rev-vdW-DF2 run on Al(N(CH3)2)2(CH3) adsorbed on Al-terminated Al3Ti(110) precovered with 8.6 C per nm², 1.4 nm² cell (remark: the surface itself rearranges; the layer rearranges into a lower form than its reference; the layer has a lower arrangement that the search missed; may include a further rebuilding of the surface) finished: shortest aluminum-aluminum bond from adsorbate to surface = 2.80 angstrom, minimum bond length from adsorbed-species nitrogen to surface aluminum = 1.96 angstrom, Al–C bond length in the adsorbate = 1.97 angstrom, longest intra-adsorbate Al-N bond length = 2.05 angstrom, longest intra-adsorbate C-N bond length = 1.49 angstrom
rev-vdW-DF2 run on adsorbed Al(CH₂CHCH₂)Cl on Al-terminated Ni₂Al₃(101̄1) finished: shortest aluminum-aluminum bond from adsorbate to surface = 2.69 angstrom, minimum bond length from adsorbed-species carbon to surface aluminum = 2.04 angstrom, minimum bond length from adsorbed-species chlorine to surface aluminum = 2.36 angstrom, longest intra-adsorbate Al-C bond length = 2.55 angstrom, length of the longest C-C bond within the adsorbed species = 1.55 angstrom, Al–Cl bond length in the adsorbate = 2.41 angstrom